1. GeF2 in Fm-3m: rev-vdW-DF2 energy difference ΔE with respect to the P212121 phase 153.7 meV atom⁻¹
2. beta-quartz SiO₂: rigid-ion Morse (force field) energy difference ΔE with respect to the P212121 phase -46.21 meV atom⁻¹